First-principles data

Compound & Space group & Functional & Result \\
\hline
CoV3Zr2 & R-3m & r2SCAN & mean Bader basin volume (Zr) 15.2 Å³; mean Bader basin volume (V) 15.0 Å³; mean Bader basin volume (Co) 19.2 Å³ \\
CuPdSe3 & P21/m & r2SCAN & mean Bader basin volume (Cu) 15.3 Å³; mean Bader basin volume (Pd) 16.5 Å³; mean Bader basin volume (Se) 24.0 Å³ \\
Ca2Au2InGa3 & Cm & r2SCAN & mean Bader basin volume (Ca) 13.8 Å³; mean Bader basin volume (Au) 27.1 Å³; mean Bader basin volume (In) 24.2 Å³; mean Bader basin volume (Ga) 19.6 Å³ \\
NaLaIn2Cl6 & R3 & r2SCAN+rVV10 & mean Bader basin volume (Na) 9.1 Å³; mean Bader basin volume (La) 20.8 Å³; mean Bader basin volume (In) 33.6 Å³; mean Bader basin volume (Cl) 34.4 Å³ \\
anatase TiO2 & - & r2SCAN & mean Bader basin volume (Ti) 6.9 Å³; mean Bader basin volume (O) 13.7 Å³ \\
CaLa3Se4 & Pm-3m & r2SCAN+rVV10 & mean Bader basin volume (Ca) 14.6 Å³; mean Bader basin volume (La) 23.2 Å³; mean Bader basin volume (Se) 34.2 Å³ \\
IrSc3C4 & C2/m & r2SCAN & mean Bader basin volume (Sc) 9.4 Å³; mean Bader basin volume (Ir) 17.4 Å³; mean Bader basin volume (C) 11.8 Å³ \\
CsCl-type MgNd & - & r2SCAN & mean Bader basin volume (Nd) 30.7 Å³; mean Bader basin volume (Mg) 28.3 Å³ \\
SrAgSn4 & P21/m & r2SCAN & mean Bader basin volume (Sr) 20.9 Å³; mean Bader basin volume (Ag) 22.0 Å³; mean Bader basin volume (Sn) 30.3 Å³ \\
TiFe6Ga & Cmmm & r2SCAN & mean Bader basin volume (Ti) 9.6 Å³; mean Bader basin volume (Fe) 12.7 Å³; mean Bader basin volume (Ga) 13.6 Å³ \\
RhGaCoO4 & P4122 & r2SCAN+U & mean Bader basin volume (Co) 11.5 Å³; mean Bader basin volume (Ga) 6.9 Å³; mean Bader basin volume (Rh) 11.7 Å³; mean Bader basin volume (O) 11.3 Å³ \\
Pd7S4 & P21212 & r2SCAN & mean Bader basin volume (Pd) 15.8 Å³; mean Bader basin volume (S) 16.6 Å³ \\